First-principles data

## rhombohedral AlRu4Nb2Ti (space group R3m, no. 160), R3m ordering, 25% unlike pairs
HSE06 results
computed VBM–CBM gap: 0.00 eV

## orthorhombic Ta2LuYN4O2 (space group Fmm2, no. 42), in the LaLuTa2N4O2 lattice
LC-ωPBE results
computed VBM–CBM gap: 6.72 eV

## tetragonal AlCo4Ti5 (space group P4/mmm, no. 123), biaxially strained by -1% in the (110) plane
r2SCAN results
remark: doubtful
DOS within ~0.2 eV of EF: 0.687 states/eV per atom
near-EF spin polarization: 37.76 %

## triclinic C16H24B2P2 (space group P-1, no. 2), P = 1 GPa
mBEEF results
hole effective mass mh* harmonically averaged over directions: 1.989 m0

## orthorhombic BiIn2IrO8 (space group Cmmm, no. 65), biaxially strained by +0.8% in the (001) plane
r2SCAN results
computed VBM–CBM gap: 0.22 eV

## rhombohedral Ag2S3 (space group R-3m, no. 166), P = 2.5 GPa
r2SCAN+D3(BJ) results
change in cell volume: -2.441 %

## hexagonal RuSc6Te2 (space group P-62m, no. 189)
OFR2 results
DOS within ~0.2 eV of EF: 0.997 states/eV per atom

## Sn2TeSe6 (space group P-31m)
LDA results
remark: doubtful: the gap is so narrow that the bands may be inverted
hole effective mass mh* harmonically averaged over directions: 1.141 m0

## KAlSe2 (space group I4/mcm), +2.4% biaxial strain in the (001) plane
B3LYP results
computed VBM–CBM gap: 4.22 eV

## tetragonal CdAg4Sc5 (space group P4/mmm, no. 123)
HSEsol results
cell volume per atom: 19.9 Å^3/atom

## Cu3NbS3Se (space group R3m)
HSE06 results
computed minimum direct energy gap: 3.103 eV

## monoclinic Al2Mg4Y3 (space group C2/m, no. 12)
r2SCAN results
formation energy: -0.24 eV atom⁻¹

## monoclinic C14H18Ag2Cl4N2 (space group C2/m, no. 12), biaxially strained by +1.5% in the (001) plane
rVV10 results
E_strain: 0.454 meV per atom
average of the two in-plane principal stresses (tension taken as positive): 0.408 GPa

## cubic Pt2TaMg (space group Fm-3m, no. 225)
MACE-MPA-0 (machine-learned potential) results
remark: without LO-TO splitting
ω_max(Γ): 260 1/cm

## FeRhPt (space group P4/nmm)
MACE-MPA-0 (machine-learned potential) results
formation energy: -0.10 eV atom⁻¹

## orthorhombic AlNi2Ca2 (space group Immm, no. 71)
LDA results
remark: doubtful: it includes the strain energy of another functional's geometry
formation energy: -0.31 eV atom⁻¹